When YLuO3 in No. 156 (-3% (0001) biaxial strain) is calculated with SCAN, the hole eff. mass (directional harmonic avg.) is 0.958 m_e.

We ran rev-vdW-DF2 on ordered MgSn0.5Si0.5As2 in No. 82 and found that its hole eff. mass (directional harmonic avg.) is 0.182 m_e.

When Tl3Cl2Br in P-6m2 is calculated with DFT (PBEsol), the hole eff. mass (directional harmonic avg.) is 0.351 m_e.

When Sr3ReH7 in P63/mmc (+3% uniaxial strain along [0001], other dimensions held) is calculated with AM05, the hole eff. mass (directional harmonic avg.) is 2.329 m_e.

We ran DFT (PBE) on GeSi5 in No. 156 (+2% uniaxial deformation along [0001], cell otherwise fixed) and found that its hole eff. mass (directional harmonic avg.) is 0.190 m_e, its strain energy is 4.554 meV atom⁻¹ and its uniaxial normal stress (compression negative) is 3.489 GPa.

When a two-dimensional (2D) nanosheet of BiSb3Te6 (+1.5% in-plane biaxial strain) is calculated with PBE+D3(BJ) (remark: doubtful), the hole eff. mass (directional harmonic avg.) is 0.583 m_e.

We ran rev-vdW-DF2 on GeBi4Te7 in P-3m1 (at 4 GPa) and found that its hole eff. mass (directional harmonic avg.) is 0.035 m_e.

We ran GFN1-xTB (tight binding) on Si2CN4 in No. 41 (+2.4% (001) biaxial strain) (remark: doubtful) and found that its hole eff. mass (directional harmonic avg.) is 2.364 m_e.